Computed values

compound, case, method, remark, energy change on adsorption of the intact reactant (negative if bound) [eV], reaction energy from separated reactants to product [eV]
β-phase Si3N4 (0001) surface functionalized with fluorine at 6.0 atoms/nm² and NH at 6.0 groups/nm², "etch step (*N)2SiF2 + CH3F(g) → (*N)SiF3 + *N(CH3) (CH3F breaking the Si-N back bond; once the site has reacted with 1 HF; the site also has a dative bond to *NH2), 1.50 nm² supercell", HSE06-D3(BJ)//r2SCAN+rVV10, not checked against measurements, -0.25, 0.36